Simulation summary

Calculations on ZrCp(NMe2)3 adsorbed on bare In0.5Ga0.5As(110) (coverage 0.51 per nm², intact) with r²SCAN+rVV10 (remark: the alloy is an ordered stand-in) yield an adsorbate net charge from Bader analysis of 0.09 e and an adsorption-induced vacuum level shift of -0.79 eV. Calculations on interstitial germanium (Geᵢ) diffusion in NbB₂ (P6/mmm) with PBEsol on r²SCAN geometries (remark: not checked against measurements; a lower path may be missing) yield an Em in the (001) plane of 3.54 eV, an upper bound on the migration barrier for three-dimensional diffusion of 3.54 eV, a formation energy of the highest transition state for Ge migration, referenced to bulk Ge of 12.91 eV and a migration barrier for purely interstitial diffusion, without occupying a host lattice site of 0.48 eV. With r2SCAN, we obtain for an O atom (bonded to 1 In and 2 Ga; 2.96 Å from the defect) at interstitial H (charge -1; as a hydroxyl; nearest metals Ga at 2.4 Å, Ga at 2.8 Å, Zn at 2.8 Å, In at 2.9 Å and In at 3.1 Å) in a-InGaZnO (In:Ga:Zn = 2:3:1) (remark: such values missed their lab check; a learned potential made the glass; it may ionize in a larger cell; metals trap two of the electrons, and in HSE06 such forms are almost never as stable as charge +1; includes a lasting rearrangement of the glass) a ¹⁷O quadrupole coupling C_Q (eQV_zz/h) of 5.99 MHz and a quadrupole asymmetry parameter η of 0.21. With PW6B95-D3(BJ)//ωB97X-D3(BJ), we obtain for the gas-phase proton-transfer reaction SiCl(CH₃)₃ + CH₃CH₂OH → SiCl(CH₃)₂(OCH₂CH₃) + CH₄ (remark: the same calculation in ωB97M-V missed its lab check on activation energies) a Δ‡H at 298 K (singlet PES, referenced to separated reactants) of 153.8 kJ/mol. With HSE06, we obtain for the fluorine-zinc pair (FO–ZnAl) in α-Al₂O₃ (R3̄c) (charge-state-specific ground-state geometry) (remark: its two charges lie on unlike sites or axes; not checked against measurements) a (0/-2) charge transition level above the VBM at -1.5% hydrostatic volume change of 7.600 eV, a (0/-2) charge transition level above the VBM at +1.5% hydrostatic volume change of 7.456 eV, a (0/-2) charge transition level above the VBM at -2% biaxial strain in the (001) plane of 7.594 eV, a (0/-2) charge transition level above the VBM at +2% biaxial strain in the (001) plane of 7.162 eV, an ε(0/-2) − E_VBM for the lowest-energy orientation under [100] uniaxial stress at -1% strain of 7.539 eV and an ε(0/-2) − E_VBM for the lowest-energy orientation under [100] uniaxial stress at +1% strain of 7.452 eV. Calculations on a surface In atom (bonded to 4 O, and to F of the adsorbate; 1.2 Å below the adsorbate-free surface's top heavy atom) beside reacted MoF6 (split into F5MoO (with O from the slab, on In) and F (on In)) on fluorinated (111)-oriented bixbyite In₂O₃ surface with 3.4 μ-F per nm² (at a coverage of 0.56/nm²) with r²SCAN+rVV10 (remark: other products may be lower) yield a shortest In–O bond length of 2.09 angstrom, a longest In-O bond distance of 2.23 angstrom and a bond length between surface In and adsorbate F of 2.17 angstrom. Calculations on the reaction CF3C(O)O* → CF2C(O)O* + F* on Rh(100) with r²SCAN+rVV10//rev-vdW-DF2 (remark: the same calculation in rev-vdW-DF2 missed its lab check) yield an activation energy from the adsorbed reactant of 1.18 eV. Calculations on oxygen vacancy with incorporated fluorine near the interface between amorphous Al₂O₃ and the amorphous SiO₂ beneath it (5.2 Å into the a-Al₂O₃ from interface 1) with HISS (remark: one site in one model; includes a wider rearrangement of the stack; not checked against measurements) yield a detachment energy of fluorine as a free atom, with the charge state staying at +1 of 8.05 eV. With optB88-vdW//rev-vdW-DF2, we obtain for surface Al(C₂H₅)₃ splitting into Al(C₂H₅)₂ and C₂H₅, all adsorbed, on Al/Ir-terminated IrAl(110) precovered with 2.9 CH₂CHCH₂ per nm² (1.02 nm² of surface per periodic cell) (remark: the same calculation in rev-vdW-DF2 missed its lab check on clean surfaces' barriers; an adsorbed state may be short-lived; it may split as it lands; the barrier may be too high, as the path starts above the reactants' lowest state; the layer rearranges into a higher form than its reference, and a lower one may exist; no saddle was found on the path) a proposed-path barrier height above the adsorbed initial state of 1.25 eV. With HSE06, we obtain for O on N's site next to Zn on Al's site in wurtzite AlN (P63mc) (charge +1, spin 1/2, about Cs symmetry, nucleus: N with 3 Al at 1.86 to 1.90 Å and 1 Zn at 1.92 Å, 3.26 Å from the atom with the most spin, mean of 2 alike) a PAW-sphere p spin population of the atom of 0.071 electrons. Calculations on R3m-phase InGaZnO₄ doped on the Ga site at Se/(Se + Ga) = 11.1 at.% (1.4×10²¹ Se atoms/cm³) (crystal with separate Ga and Zn layers, neutral dopants in a periodic supercell, undoped r2SCAN lattice parameters, Cs site symmetry, without SOC) with HSE06 on r²SCAN geometries (remark: not checked against measurements; another form is close in energy, and other methods may prefer it) yield a theoretical mean energy of the second-lowest majority-spin impurity band in the gap above the valence band edge of 1.13 eV, a theoretical onset of the second-lowest majority-spin impurity band in the band gap above the VBM of 1.10 eV, a theoretical top of the second-lowest majority-spin impurity band in the gap above the valence band edge of 1.17 eV, a filling of the second-lowest majority-spin impurity band in the gap of 100 %, a Se-projected weight of the second-lowest majority-spin impurity band within the bandgap of 44 % and a projection of the second-lowest majority-spin in-gap impurity band onto the atoms adjacent to Se of 37 %. Calculations on the ligand transfer F* + Al(CH3)2(OCH3) → OCH3* + AlF(CH3)2, which hands OCH3 to a top Zn atom (originally bonded to 4 F and 1 O) on fluorinated wz-ZnO(101̄0), 11.9 F nm⁻² (simulation cell with a 1.34 nm² cross-section parallel to the surface) with r²SCAN+rVV10 (remark: not checked against measurements; the surface is metastable, as it has a lower form) yield an adsorption energy of the unreacted molecule (negative = exothermic) of -2.49 eV. With LDA, we obtain for PbSnSSe in SnS-type monolayer form, Sn and S up, Pb and Se down (uniform polarization reversal at fixed lattice) (remark: not checked against measurements) a ferroelectric switching barrier of 15.55 meV per 4-atom cell. With r2SCAN, we obtain for Zn₂SnO₄ (P₄₁₂₂) doped to 3.1×10²¹ cm⁻³ with Cl on the O sublattice (6.25% of sites) (periodic array of neutral dopants, site beside 3 Zn and 1 Sn, at the undoped r2SCAN lattice, no spin-orbit coupling) (remark: not checked against measurements) a theoretical host bandgap before doping of 2.006 eV. With r2SCAN, we obtain for H_i in a-In-Sn-O (In:Sn = 5:1) (remark: a learned potential made the glass; not checked against measurements) a standard deviation over sites of the lowest single-hop barrier for proton transfer to another O, charge +1 of 0.16 eV. With r2SCAN, we obtain for an O atom (neighbours Ga at 1.82 Å (which has 4 O), Ga at 1.89 Å (5 O), Ga at 1.94 Å (5 O); 3.33 Å from the defect) at interstitial H (charge -1; as H on metal; nearest metals Zn at 1.7 Å, Ga at 1.7 Å, Ga at 2.6 Å, Ga at 2.6 Å and Ga at 3.3 Å) in amorphous Ga-Zn oxide (Ga:Zn = 5:1) (remark: not checked against measurements; a learned potential made the glass; usually not the lowest form at this charge; without the cell's charged background, about 0.2 eV higher per unit of positive charge; with the core hole its sign may differ) an O 1s binding energy shift in the initial-state approximation, relative to the O mean in the pristine film of -0.54 eV and an O 1s BE shift (initial state only, same atom, defective minus pristine) of -0.56 eV. With transition-state theory on rev-vdW-DF2 with r²SCAN+rVV10's prefactor, we obtain for a single Y atom adsorbed on clean GaN(101̄0) (remark: the same calculation in r2SCAN+rVV10 missed its lab check on barriers; the adatom is metastable, as it's lower once it enters or rearranges the surface) a site-to-site jump frequency per path along the easiest direction at 25 °C of 0.0037 s⁻¹, a site-to-site jump frequency per path along the easiest direction at 100 °C of 4.1 s⁻¹, a site-to-site jump frequency per path along the easiest direction at 250 °C of 12000 s⁻¹ and a site-to-site jump frequency per path along the easiest direction at 400 °C of 1e+06 s⁻¹. With r²SCAN+rVV10, we obtain for a gain peak (mostly the antisymmetric deformation of CH3 bonded to C) in the infrared difference spectrum (after less before, reacting groups only, field normal to the surface, 20 cm-1 line width) of the step ZnEt2 → ZnEt* + Et* on clean (0001) surface of ruthenium (cell covering 1.0 square nanometres) (remark: such values missed their lab check in r2SCAN+rVV10; the product may have lower forms) a vibrational frequency in the harmonic approximation of 1462 cm⁻¹. Calculations on the gas-phase dissociative ionization e⁻ + Ta(NMe2) → Ta + NMe2⁺ (rearranged) + 2 e⁻ with r²SCAN-D4//ωB97X-D3(BJ) (remark: not checked against measurements; an atom's spin-orbit lowering may be too small) yield a thermodynamic threshold (T = 0 K) of 9.69 eV. With r²SCAN+rVV10, we obtain for a regular Al-Sn bond near the interface of amorphous Al2O3 on SnO(001) (0.7 Å into the SnO from interface 1, total charge 0, reaction: Al-Sn + HF → Al-F + H-Sn) (remark: one path at one site in one model; may include a change elsewhere in the stack; not checked against measurements) a ΔEIS vs. neutral site + HF(g) of -0.50 eV. With r²SCAN+rVV10, we obtain for the etch step (*O)3SiF + HF(g) + NH3(g) → (*O)2SiF2 + *OH + NH3(g) (HF breaking the Si-O back bond, with NH3 as the proton's relay; once the site has reacted with 1 HF) on siloxane-terminated α-quartz SiO₂(0001), bare (computational cell spanning 1.44 nm² in the surface plane) a newly formed Si–F bond distance in the product state of 1.57 angstrom and a newly formed O–H bond distance in the product state of 0.97 angstrom. With r2SCAN, we obtain for wurtzite GaN with Be on 4.17% of the cation sites and Si on 4.17% of the cation sites (stress-free, one quasi-random Ga44Be2Si2N48 cell, single domain) (remark: not checked against measurements) an e33 piezoelectric coefficient of 0.68 C/m², an e31 piezoelectric coefficient of -0.38 C/m², an e15 piezoelectric coefficient of -0.25 C/m² and an effective e31 of a clamped film of -0.54 C/m². With RPBE, we obtain for Ni-doped Σ11 (332)[11̄0] symmetric tilt grain boundary in bcc Mo (one segregated atom for every 0.93 nm² of boundary) (remark: the same calculation in r2SCAN missed its lab check) a solute segregation energy to the lowest-energy site from a substitutional site in bulk Mo (negative if bound) of -1.30 eV. Calculations on the band of the O-H stretch of OH bonded to two Zn (one mode per cell) at the reacting site before the step O-H* + MoO2Cl2 → O-MoO2Cl* + HCl on amorphous InGaZnO₄ with a surface OH density of 6.9 nm⁻² (cell covering 1.2 square nanometres) with rev-vdW-DF2 (remark: not checked against measurements; one small patch, and a learned potential made the glass) yield an absolute IR intensity A per cell (E-field perpendicular to the surface) of 18 km/mol. With rev-vdW-DF2//r²SCAN+rVV10, we obtain for a neutral Be atom on Ga's site in H-covered GaP(001)-2×2 (one H on each dimer, 1.18 nm² cell) (remark: r2SCAN+rVV10 missed its lab check; may include the trapping of the dopant's carrier) a segregation energy from the tenth atomic layer to the second atomic layer (negative if favourable) of 0.29 eV, a segregation energy from the tenth atomic layer to the fourth atomic layer (negative if favourable) of -0.14 eV, a segregation energy from the tenth atomic layer to the sixth atomic layer (negative if favourable) of 0.00 eV and a segregation energy from the tenth atomic layer to the eighth atomic layer (negative if favourable) of -0.03 eV. Calculations on a wurtzite-phase AlN(0001) film with top and bottom RhAl(110) electrodes shorted together (8 cation planes thick, CsCl-type RhAl strained to fit the film, abrupt single-domain model, polarized from bottom to top, with one N moved from the film's outermost layer into the electrode at the top interface, one per 83 Å², neutral cell, planes counted from the interface that the polarization points away from) with r²SCAN+rVV10 (remark: not checked against measurements; the electrode is strained by up to 6.4%) yield an average cation charge from Bader analysis in cation layer 1 of 2.39 e, an average cation charge from Bader analysis in cation layer 2 of 2.40 e, an average cation charge from Bader analysis in cation layer 3 of 2.40 e, an average cation charge from Bader analysis in cation layer 4 of 2.40 e, an average cation charge from Bader analysis in cation layer 5 of 2.40 e and an average cation charge from Bader analysis in cation layer 6 of 2.40 e. Calculations on the vacancy-hydrogen pair (V(W)–Hᵢ) in 2H-WSe₂ (2H polytype, at the measured lattice, charge -2, Cs but nearly C2v symmetry) with RPBE yield an average H–W bond length over 2 bonds to the defect H of 1.877 angstrom. With RPBE, we obtain for Co transport along the Σ9 (114) symmetric [11̄0]-tilt grain boundary in face-centered cubic Cu (remark: the same calculation in r2SCAN missed its lab check) a sum of migration energy along [11̄0] and any defect formation energy of 1.27 eV, a sum of migration energy along [221̄] and any defect formation energy of 1.35 eV, an activation energy in the easiest direction minus the bulk value of -0.57 eV and a minimum Qgb plus segregation energy, relative to lattice diffusion of -0.56 eV. With PBEsol, we obtain for ZrO₂ + 6.25 at.% Ba (cation basis), orthorhombic Pbca, antipolar, with 3.12% of O sites empty to balance the dopant charge (coherent with the (001) plane of the polar phase at -2% biaxial strain, in its own most stable orientation, one SQS supercell (Zr₃₀Ba₂O₆₂)) (remark: not checked against measurements) a shortest lattice parameter of the pseudocubic cell of 4.948 angstrom, a middle pseudocubic lattice parameter of 5.193 angstrom and a longest edge of the pseudocubic cell of 5.303 angstrom. Calculations on the surface reaction SiF₃N(CH₃)₂_ads → SiF₂N(CH₃)₂_ads + F_ads on Ti₅Si₃(0001), Si/Ti termination with harmonic transition-state theory on RPBE//rev-vdW-DF2 (remark: the program warned about an electronic state; the barrier may be too low, as DFT didn't follow the whole path) yield a base-10 logarithm of the forward reaction rate constant in s⁻¹ at 200 °C of 12.2, a base-10 logarithm of the forward reaction rate constant in s⁻¹ at 300 °C of 12.4, a base-10 logarithm of the forward reaction rate constant in s⁻¹ at 400 °C of 12.5, a log10 kb (s⁻¹ per site, unit coverages) at 300 °C of -0.3 and a log10 of the fraction of gas-phase collisions with the surface that lead to reaction at 300 °C of -1.1. Calculations on a manganese-on-hafnium substitution (MnHf) in HfZrO₄ (Pc) (polar orthorhombic phase, Hf and Zr in alternate (001) planes, charge -2, spin 5/2, about C1 symmetry, nucleus: Zr with 7 O at 2.06 to 2.26 Å, 3.43 Å from the atom with the most spin) with DD-PBE0 on HSE06 geometries (remark: not checked against measurements) yield a ⁹¹Zr nuclear quadrupole coupling constant (NQCC) of -16.5 MHz. With DD-RSH-CAM, we obtain for a potassium-on-indium substitution (KIn) in InAlP₂ (P4̄m2) (remark: a charge may not be stable; a further charge may be stable) a highest stable charge state of 1 e.